Calculated properties

Formula & Space group & Case & Functional & Remark & Result \\
\hline
Si2CN4 & Aea2 & interstitial Mn & DD-RSH-CAM & - & d$_{min}$(Mn–N), q = +2 2.19 Å; d$_{min}$(Mn–N), q = +1 2.09 Å; d$_{min}$(Mn–C), q = 0 2.04 Å; d$_{min}$(Mn–C), q = -1 2.05 Å; d$_{min}$(Mn–C), q = -2 2.06 Å; d$_{min}$(Mn–C), q = -3 2.05 Å \\
YAl$_{3}$N$_{4}$ & Cm & point defect Mn$_\text{i}$, ordered alloy & HSE06 & this charge state isn't settled & d$_{min}$(Mn–N), q = +4 1.86 Å; d$_{min}$(Mn–N), q = +3 1.90 Å; d$_{min}$(Mn–N), q = +2 1.99 Å; d$_{min}$(Mn–N), q = +1 1.86 Å; d$_{min}$(Mn–N), q = 0 1.90 Å; d$_{min}$(Mn–N), q = -2 2.21 Å \\
InAl$_{7}$N$_{8}$ & Cm & point defect Mn$_\text{i}$, ordered alloy & r2SCAN & - & d$_{min}$(Mn–N), q = +4 1.80 Å; d$_{min}$(Mn–N), q = +2 1.94 Å; d$_{min}$(Mn–N), q = 0 1.89 Å \\